amorphous InGaZnO4 (cooled at 270 K/ps), Ga atom (bonded to 5 O at 1.89 to 2.13 Å), defect-free, quenched sample 5
functional: r2SCAN
remark: such values missed their lab check; a learned potential made the glass
⁷¹Ga QCC (C_Q): -22.2 MHz
electric-field-gradient (EFG) asymmetry η: 0.54

amorphous In-Ga-Zn-O (In:Ga:Zn = 1:1:2), Ga atom (bonded to 4 O at 1.82 to 1.88 Å), defect-free, melt-quenched sample 3
functional: r2SCAN with semicore states
remark: such values missed their lab check; a learned potential made the glass
⁷¹Ga QCC (C_Q): -10.0 MHz

amorphous In-Ga-Zn-O (In:Ga:Zn = 1:3:2), Ga atom (bonded to 4 O; 3.28 Å from the defect) at interstitial H (charge -1; as H on metal; nearest metals Zn at 1.7 Å, Zn at 1.7 Å, Zn at 2.4 Å, Zn at 3.1 Å and In at 3.1 Å)
functional: LAK on r2SCAN geometries
remark: such values missed their lab check; a learned potential made the glass; usually not the lowest form at this charge
⁷¹Ga QCC (C_Q): -23.5 MHz

amorphous In-Ga-Zn-O (In:Ga:Zn = 2:2:1), Ga atom (bonded to 5 O; 3.23 Å from the defect) at interstitial H (charge +1; as a hydroxyl; nearest metals Zn at 2.3 Å, Zn at 2.5 Å, In at 2.7 Å, Ga at 2.9 Å and Ga at 3.0 Å)
functional: HSE06 on r2SCAN geometries
remark: such values missed their lab check; a learned potential made the glass; includes a lasting rearrangement of the glass
⁷¹Ga QCC (C_Q): 11.4 MHz

amorphous In-Ga-Zn-O (In:Ga:Zn = 2:1:1), Ga atom (with a share of the trapped electrons; neighbours O at 1.82, 1.83 and 1.91 Å; nearest metal Ga at 2.48 Å; 3.33 Å from the defect) at an O vacancy holding one H (charge -1; as H on metal; the missing O was bonded to 1 In, 1 Ga and 1 Zn; nearest metals Zn at 1.9 Å, In at 2.2 Å, Ga at 2.4 Å, Ga at 3.0 Å and Ga at 3.4 Å)
functional: LAK on r2SCAN geometries
remark: such values missed their lab check; a learned potential made the glass; metals trap two of the electrons, and in HSE06 such forms are almost never as stable as charge +1; includes a lasting rearrangement of the glass; the sign means little, as η is near 1
⁷¹Ga QCC (C_Q): 15.3 MHz
electric-field-gradient (EFG) asymmetry η: 0.96

amorphous In-Ga-Zn-O (In:Ga:Zn = 2:1:2), Ga atom (bonded to 4 O; 2.90 Å from the defect) at interstitial H (charge +1; as a hydroxyl; nearest metals In at 2.5 Å, Zn at 2.7 Å, In at 2.8 Å, Ga at 2.9 Å and In at 3.1 Å)
functional: LAK on r2SCAN geometries
remark: such values missed their lab check; a learned potential made the glass
⁷¹Ga QCC (C_Q): -15.0 MHz

amorphous Ga-Zn mixed oxide with a molar Ga-to-Zn ratio of 5:1, Ga atom (bonded to 5 O at 1.87 to 1.97 Å), defect-free, melt-quenched sample 1
functional: r2SCAN with semicore states
remark: such values missed their lab check; a learned potential made the glass
⁷¹Ga QCC (C_Q): -7.5 MHz

amorphous Ga2O3, Ga atom (bonded to 5 O; 2.91 Å from the defect) (the lower in coupling of 2 such) at an O vacancy holding two H (charge 0; as two H on metals; the missing O was bonded to 3 Ga; nearest metals Ga at 1.6 Å, Ga at 1.8 Å, Ga at 2.7 Å, Ga at 2.8 Å and Ga at 3.4 Å)
functional: LAK on r2SCAN geometries
remark: such values missed their lab check; a learned potential made the glass
⁷¹Ga QCC (C_Q): -12.7 MHz

amorphous In-Ga-Zn oxide (In:Ga:Zn = 2:3:1), Ga atom (with a share of the trapped electrons; neighbours O at 1.89, 1.93 and 1.98 Å; nearest metal Ga at 2.59 Å; 1.46 Å from the defect) at an O vacancy (charge 0; the missing O was bonded to 1 In and 2 Ga; nearest metals Ga at 1.5 Å, Ga at 1.5 Å, In at 2.3 Å, Ga at 2.7 Å and Ga at 3.5 Å)
functional: HSE06 on r2SCAN geometries
remark: such values missed their lab check; a learned potential made the glass
⁷¹Ga QCC (C_Q): -21.1 MHz
electric-field-gradient (EFG) asymmetry η: 0.38

amorphous In-Ga mixed oxide with a molar In-to-Ga ratio of 2:1, Ga atom (bonded to 4 O; to 5 O without the defect; 3.57 Å from the defect) at interstitial H (charge +1; as a hydroxyl; nearest metals In at 2.6 Å, In at 2.6 Å, In at 2.9 Å, In at 3.2 Å and Ga at 3.4 Å)
functional: LAK on r2SCAN geometries
remark: such values missed their lab check; a learned potential made the glass
⁷¹Ga QCC (C_Q): 24.1 MHz

amorphous In-Ga mixed oxide with a molar In-to-Ga ratio of 1:1, Ga atom (bonded to 4 O; 3.54 Å from the defect) at interstitial H (charge +1; as a hydroxyl; nearest metals Ga at 2.4 Å, In at 2.6 Å, Ga at 2.9 Å, In at 3.0 Å and In at 3.2 Å)
functional: r2SCAN
remark: such values missed their lab check; a learned potential made the glass
⁷¹Ga QCC (C_Q): -11.6 MHz
electric-field-gradient (EFG) asymmetry η: 0.53

amorphous In-Ga mixed oxide with a molar In-to-Ga ratio of 1:5, Ga atom (neighbours O at 1.88, 1.88, 1.93 and 1.97 Å; H at 1.69 Å; nearest metal Ga at 2.79 Å; 1.69 Å from the defect) at interstitial H (charge -1; as H on metal; nearest metals Ga at 1.7 Å, Ga at 1.8 Å, Ga at 2.3 Å, Ga at 2.8 Å and In at 3.3 Å)
functional: LAK on r2SCAN geometries
remark: such values missed their lab check; a learned potential made the glass; usually not the lowest form at this charge
⁷¹Ga QCC (C_Q): 16.6 MHz
electric-field-gradient (EFG) asymmetry η: 0.28